Computed values

At the r²SCAN level, LiScMo2O8 [P-3m1] shows a net magnetic moment of 0.00 μB per atom.
At the r2SCAN, Reuss's bound at 300 K level, MoCoB4 (molybdenum cobalt boride) [No. 187] shows a Reuss bulk modulus at 300 K by r2SCAN of 265.7 GPa.
According to r2SCAN+rVV10, RbTlSe (rubidium thallium selenide) [No. 129] has a density of 5.89 g/cm³, an energy above competing phases of 61 meV/atom and a cohesive energy of 2.79 eV/atom.
At the r²SCAN level, Li3PdHF2 [No. 160] shows a net magnetic moment of 0.00 μB per atom.